[r²SCAN+rVV10] Tm2NdRb3Se6 (space group C2/m): closest Tm–Se contact distance = 2.85 angstrom, closest Nd–Se contact distance = 2.95 angstrom, closest Rb–Se contact distance = 3.35 angstrom
[r²SCAN+rVV10] PaMgLi2Te4 (space group P2/m): energy above the hull (EAH) = 24 meV per atom, cohesive energy of the solid = 3.81 eV per atom, calculated density = 5.89 g/cm3, ΔH_f (incl. SOC) = -1.065 eV per atom
[r²SCAN+rVV10] Al2SbAs (space group I-42d): m_h (∥ ab) = 0.50 m₀, c-axis hole mass m_h,c = 0.46 m₀
[r2SCAN] Zr5LiP6 (space group C2/m): ε_2^inter(3 eV) = 14, ε_2^inter(5 eV) = 9.9
[r2SCAN] Hg2Er (space group P6/mmm): optical reflectivity R at 450 nm = 46 %, optical reflectivity R at 550 nm = 52 %, optical reflectivity R at 633 nm = 57 %, optical reflectivity R at 650 nm = 57 %
[r2SCAN] Y2NiCuC (space group P4/mmm): optical reflectivity R at 450 nm = 49 %, optical reflectivity R at 550 nm = 46 %, optical reflectivity R at 633 nm = 46 %, optical reflectivity R at 650 nm = 47 %
[r2SCAN] Mg8RhGe2 (space group C2/m): elastic stiffness C11 = 102 GPa, elastic stiffness C12 = 32.2 GPa, elastic stiffness C13 = 24.8 GPa, elastic stiffness C22 = 105 GPa, elastic stiffness C23 = 41.6 GPa, elastic stiffness C33 = 109 GPa
[r2SCAN] BeCdSe2 (space group Pmc2_1): mean Bader atomic volume of cadmium = 21.1 Å^3, mean Bader atomic volume of beryllium = 2.5 Å^3, mean Bader atomic volume of selenium = 33.0 Å^3